DFT results

Crystal & Space group & Case & Method & Remark & Result \\
\hline
C5Bi4 & R3c & - & rVV10 & - & elastic modulus C$_{33}$ 39.45 GPa; elastic modulus C$_{44}$ 18.16 GPa; Hill-averaged Poisson ratio 0.377 \\
SrThBr$_6$ & R$\bar{3}$, no. 148 & (0001) biaxial strain, ε = +1% & PBEsol & - & static dielectric constant ε$_0$ 7.8 \\
Sr$_2$BeP$_2$ & Cmc2$_1$, no. 36 & - & PET-OMat-S (machine-learned potential) & - & atomic volume 24.8 A^3/atom \\
MgSiSb$_2$ & Pna2$_1$, no. 33 & - & r2SCAN & - & lowest optical phonon frequency at Γ (imaginary shown as negative) 43.41 1/cm; mean high-frequency relative permittivity 10.66; long-wavelength index of refraction (isotropic average) 3.265 \\
AuInPd$_2$ & P4/mmm, no. 123 & - & PET-OMat-S (machine-learned potential) & - & formation energy from the elements -0.39 eV per atom \\
MgCu$_2$SiO$_3$Se & Cm, no. 8 & - & PBEsol+U & doubtful & direction-averaged hole mass m$_h$ (harmonic mean) 1.309 m_0 \\
Rb2NaAgTiS4 & C222 & on the lattice of Rb2NaAgTiSe4 & DD-r2SCANH & - & computed bandgap 4.11 eV \\
Nb$_4$S$_5$Se$_3$ & Cm, no. 8 & - & r2SCAN+D3(BJ) & - & ⟨d$_{NN}$⟩ (Nb site, 6-fold coordination) 2.520 Å \\
CaYZn4 & F-43m & - & r2SCAN & - & computed bandgap 0.00 eV \\
LiYPtSi & F$\bar{4}$3m, no. 216 & - & PET-OMat-S+D3(BJ) (machine-learned potential) & - & lowest optical phonon frequency at Γ (imaginary shown as negative) 151.8 1/cm \\
NaCaLaBr$_6$ & P3, no. 143 & - & r2SCAN & - & lowest optical phonon frequency at Γ (imaginary shown as negative) 50.04 1/cm; mean high-frequency relative permittivity 3.817; long-wavelength index of refraction (isotropic average) 1.954; optical birefringence (extraordinary minus ordinary) 0.040 \\
CuCNTe & R3m, no. 160 & - & EV93 & - & m$_e$* 0.71 m_0 \\
Y$_2$NiZn & Fm$\bar{3}$m, no. 225 & - & PET-OMat-S (machine-learned potential) & - & bulk modulus 73 GPa \\
RbAgTe & P$\bar{6}$m2, no. 187 & - & PBEsol & - & m$_e$* 0.07 m_0 \\
Ba$_2$IBr$_3$ & P$\bar{4}$m2, no. 115 & - & HSE06+D3 & - & maximum zone-centre vibrational frequency of the computational cell 110.3 1/cm; energy relative to the composition-weighted average of BaI$_2$ and BaBr$_2$ in their Fm$\bar{3}$m forms 18.59 meV per atom \\
Co$_3$CuN & Pm$\bar{3}$m, no. 221 & - & PET-OMat-S (machine-learned potential) & - & Voigt–Reuss–Hill shear modulus 85.38 GPa; Young's modulus (Voigt–Reuss–Hill average) 221.6 GPa; elastic modulus C$_{11}$ 334.2 GPa; elastic modulus C$_{12}$ 107.0 GPa; elastic modulus C$_{44}$ 70.42 GPa; Hill-averaged Poisson ratio 0.298 \\
BaMgAsBr & P4/nmm & - & vdW-DF2 & - & θ$_D$ from elastic constants 182.3 K \\
BaAg2TiF8 & P2/m & +1.5% biaxial strain in the (100) plane & PBEsol & - & lowest optical phonon frequency at Γ (imaginary shown as negative) 39.37 1/cm; mean high-frequency relative permittivity 2.973; long-wavelength index of refraction (isotropic average) 1.724 \\
VAl & Cm & - & PBEsol & - & electron-phonon mass enhancement parameter λ 0.524; electronic MFP λ$_e$ (T = 300 K) 2.306 nm \\
Ta$_2$NbV$_2$N$_5$ & P3m1, no. 156 & - & HSE06 & - & atomic volume 9.8 A^3/atom \\
BeMn$_2$O$_3$ & Imm2, no. 44 & - & r2SCAN & not the ground state & direction-averaged hole mass m$_h$ (harmonic mean) 0.756 m_0; largest atomic spin magnetic moment 4.193 μB \\
Cu$_2$Al$_3$ & I4/mmm, no. 139 & - & rSCAN & doubtful: it includes the strain energy of another functional's geometry & formation energy from the elements -0.12 eV per atom \\
Ti$_2$VMoC$_4$ & R3m, no. 160 & - & HSE06 & - & formation energy from the elements -0.64 eV per atom \\
Ag$_2$SnSb & Fm$\bar{3}$m, no. 225 & - & MACE-MPA-0 (machine-learned potential) & - & atomic volume 23.2 A^3/atom \\